Computed values

## Pt6InAl (space group P4/mmm)
r2SCAN results
volume: 15.5 Å³ per atom

## trigonal V₂SnSrO₈ (space group P-3m1, no. 164)
r2SCAN results
volume: 15.4 Å³ per atom